DFT results

compound  system  method  remark  result
reaction cyclo[CH(SiH2)CHCHCHCH]* → (Cp)* + SiH2* on Sc/Si-terminated ScSi(010) (axes c < a < b)  -  RPBE//rev-vdW-DF2  the program warned about an electronic state  activation barrier relative to the adsorbed reactant 0.27 eV
elementary step AlH(CH₃)₂* → Al(CH₃)₂* + H* on the Al-terminated (110) surface of γ-TiAl  -  RPBE//rev-vdW-DF2  further bonds break past the saddle  activation barrier relative to the adsorbed reactant 0.04 eV; apparent activation barrier, referenced to the gas-phase reactant -0.81 eV
dissociation of adsorbed SiF₄ into SiF₃* and F* on Si-terminated CoSi₂(111)  -  RPBE//rev-vdW-DF2  -  activation barrier relative to the adsorbed reactant 1.34 eV; apparent activation barrier, referenced to the gas-phase reactant 1.42 eV
the reaction MoOI2* → MoI2* + O* on Mo(110)  -  r²SCAN+rVV10//rev-vdW-DF2  the same calculation in rev-vdW-DF2 missed its lab check; the saddle has no imaginary mode on a rigid slab  activation barrier relative to the adsorbed reactant 0.14 eV
dissociation step *CCN → *CN + *C on the (110) facet of RhAl terminated by both Al and Rh  -  r²SCAN+rVV10//rev-vdW-DF2  the same calculation in rev-vdW-DF2 missed its lab check; the surface itself rearranges; a lower path, on which other bonds change too, may exist  activation barrier relative to the adsorbed reactant 1.88 eV
the reaction CH3CH* → CH3* + CH* on Al/Ir-terminated IrAl(110)  -  r²SCAN+rVV10//rev-vdW-DF2  the same calculation in rev-vdW-DF2 missed its lab check  activation barrier relative to the adsorbed reactant 1.39 eV
the reaction cyclo[CH(SiCl3)CHCHCHCH]* → (Cp)* + SiCl3* on Si-terminated MnP-type RhSi(011) (axes b < a < c)  -  rev-vdW-DF2  this method missed its lab check  activation barrier relative to the adsorbed reactant 1.63 eV; apparent activation barrier, referenced to the gas-phase reactant -0.11 eV
CH₃OH(ads) → CH₂OH(ads) + H(ads) on Si-terminated IrSi(011) (axes b < a < c)  -  rev-vdW-DF2  this method missed its lab check  activation barrier relative to the adsorbed reactant 1.47 eV; apparent activation barrier, referenced to the gas-phase reactant 0.49 eV
reaction Al(N(CH3)2)3I* → Al(N(CH3)2)2I* + N(CH3)2* on Al-terminated θ-CuAl2(001)  -  r²SCAN+rVV10//rev-vdW-DF2  the same calculation in rev-vdW-DF2 missed its lab check; DFT didn't follow the whole path  activation barrier relative to the adsorbed reactant 0.75 eV
conversion of surface-bound SiH₃N(C(CH₃)(NCH(CH₃)₂))(CH(CH₃)₂) to surface-bound SiH₂N(C(CH₃)(NCH(CH₃)₂))(CH(CH₃)₂) plus one hydrogen adatom on the nickel/silicon-terminated (111) face of NiSi  -  rev-vdW-DF2  this method missed its lab check  activation barrier relative to the adsorbed reactant 0.21 eV; apparent activation barrier, referenced to the gas-phase reactant -1.15 eV
the reaction CH3CH2CHCH2* → CH3CHCHCH2* + H* on Ru(10-15)  -  rev-vdW-DF2  this method missed its lab check  activation barrier relative to the adsorbed reactant 0.17 eV; apparent activation barrier, referenced to the gas-phase reactant -1.82 eV
H abstraction from adsorbed cyclo[CH₂CH₂CH₂CH₂CHCH] giving adsorbed cyclo[CH₂CH₂CH₂CHCHCH] and adsorbed H on Si-terminated C54-TiSi₂(111)  -  r²SCAN+rVV10//rev-vdW-DF2  the same calculation in rev-vdW-DF2 missed its lab check  activation barrier relative to the adsorbed reactant 1.16 eV; apparent activation barrier, referenced to the gas-phase reactant 0.24 eV
reaction Ti(CH3CH(CH3)O)3N* → Ti(CH3CH(CH3)O)2N* + CH3CH(CH3)O* on N/Ti-terminated TiN(100)  -  optB88-vdW//rev-vdW-DF2  the same calculation in rev-vdW-DF2 missed its lab check  activation barrier relative to the adsorbed reactant 1.10 eV
SiH₃I(ads) → SiH₃(ads) + I(ads) on Si-terminated tetragonal WSi₂(112)  -  optB88-vdW//rev-vdW-DF2  the same calculation in rev-vdW-DF2 missed its lab check  activation barrier relative to the adsorbed reactant 0.15 eV; apparent activation barrier, referenced to the gas-phase reactant -0.39 eV
C₂H₄(ads) → 2 CH₂(ads) on Co(0001)  -  optB88-vdW//rev-vdW-DF2  the same calculation in rev-vdW-DF2 missed its lab check  activation barrier relative to the adsorbed reactant 1.00 eV; apparent activation barrier, referenced to the gas-phase reactant -0.04 eV
reaction SiH2Cl2* → SiHCl2* + H* on Si-terminated ZrSi2(021) (axes c < a < b)  -  RPBE//rev-vdW-DF2  the reactant is unbound in this method, so this means little  activation barrier relative to the adsorbed reactant 0.16 eV
the reaction CH2C(O)CHO* → CH2C(O)CO* + H* on Cu(111)  -  r²SCAN+rVV10//rev-vdW-DF2  the same calculation in rev-vdW-DF2 missed its lab check  activation barrier relative to the adsorbed reactant 0.89 eV
the reaction Ta(NH3)F4* → Ta(NH2)(HF)F3* on N-terminated ε-TaN(10-11)  -  optB88-vdW//rev-vdW-DF2  the same calculation in rev-vdW-DF2 missed its lab check; only an estimate, as no saddle converged  activation barrier relative to the adsorbed reactant 2.30 eV
dissociation of adsorbed NH₂ into NH* and H* on Si-terminated TaSi₂(101̄2)  -  r²SCAN+rVV10//rev-vdW-DF2  the same calculation in rev-vdW-DF2 missed its lab check; the surface itself rearranges  activation barrier relative to the adsorbed reactant 1.46 eV
SiH₃CH₃(ads) → SiH₂CH₃(ads) + H(ads) on HfSi(210) (Si termination, b < c < a setting)  -  rev-vdW-DF2  this method missed its lab check  activation barrier relative to the adsorbed reactant 0.19 eV; apparent activation barrier, referenced to the gas-phase reactant -1.07 eV
dissociation step Mo(NH₂)Br₃(ad) → MoBr₃(ad) + NH₂(ad) on β-Mo₂N(001) with mixed Mo/N termination  -  r²SCAN+rVV10//rev-vdW-DF2  the same calculation in rev-vdW-DF2 missed its lab check; may include the slab's own magnetism; a reactant or product has no intact minimum; further bonds break past the saddle  activation barrier relative to the adsorbed reactant 1.33 eV
loss of one I atom from adsorbed CH₃I to the Ir(111) surface, leaving CH₃* and I*  -  optB88-vdW//rev-vdW-DF2  the same calculation in rev-vdW-DF2 missed its lab check  activation barrier relative to the adsorbed reactant 0.59 eV; apparent activation barrier, referenced to the gas-phase reactant -0.47 eV
loss of one H atom from adsorbed CH₂CH(CH₂)O to the Rh(211) surface, leaving CH₂CH(CH)O* and H*  -  RPBE//rev-vdW-DF2  -  activation barrier relative to the adsorbed reactant 0.69 eV
dissociation of adsorbed CH₃C(CH₂)NC(CH₃)NC(CH₂)CH₃ into adsorbed CH₃C(CH₂)NC(CH₃)NC(CH₂)CH₂ and an adsorbed H atom on Ni-terminated δ-Ni₂Si(100) (axes b < a < c)  -  RPBE//rev-vdW-DF2  -  activation barrier relative to the adsorbed reactant 0.95 eV
surface reaction AlH₃_ads → AlH₂_ads + H_ads on CoAl(110), Al/Co termination  -  RPBE//rev-vdW-DF2  -  activation barrier relative to the adsorbed reactant 0.01 eV; apparent activation barrier, referenced to the gas-phase reactant -3.10 eV
SiClF(ads) → SiCl(ads) + F(ads) on Si-terminated tetragonal MoSi₂(112)  -  rev-vdW-DF2  this method missed its lab check; the saddle has no imaginary mode on a rigid slab; the surface itself rearranges  activation barrier relative to the adsorbed reactant 0.68 eV
dissociation of adsorbed SiH₃SiH₂ into adsorbed SiH₃ and SiH₂ on the Si-terminated Mo₃Si(110) surface  -  r²SCAN+rVV10//rev-vdW-DF2  the same calculation in rev-vdW-DF2 missed its lab check; an adsorbate has partly split  activation barrier relative to the adsorbed reactant 0.42 eV
formation of cyclo[CH₂CH₂CH₂CHCH]* and H* from cyclo[CH₂CH₂CH₂CH₂CH]* on the Si termination of PtSi(011) (lattice constants b < a < c)  -  RPBE//rev-vdW-DF2  -  activation barrier relative to the adsorbed reactant 1.19 eV
dissociation step *Al(C₂H₅)₂Cl → *Al(C₂H₅)Cl + *C₂H₅ on the (110) facet of NiAl terminated by both Al and Ni  -  optB88-vdW//rev-vdW-DF2  the same calculation in rev-vdW-DF2 missed its lab check  activation barrier relative to the adsorbed reactant 0.26 eV; apparent activation barrier, referenced to the gas-phase reactant -1.15 eV
reaction AlH2(acac)* → AlH(acac)* + H* on Ni(111)  acac: acetylacetonate  optB88-vdW//rev-vdW-DF2  the same calculation in rev-vdW-DF2 missed its lab check; a bond is so stretched that an adsorbate may be little more than its pieces; a pose with a barely broken bond is lower  activation barrier relative to the adsorbed reactant 0.00 eV
reaction Co(tmeda)* → Co(CH3N(CH2)CH2CH2N(CH3)CH3)* + H* on Co/Si-terminated CoSi(100)  tmeda: tetramethylethylenediamine  RPBE//rev-vdW-DF2  -  activation barrier relative to the adsorbed reactant 0.72 eV
reaction W((CH3)3CN)2* → W(CH3C(CH2)(CH3)N)((CH3)3CN)* + H* on W(110)  -  RPBE//rev-vdW-DF2  -  activation barrier relative to the adsorbed reactant 1.50 eV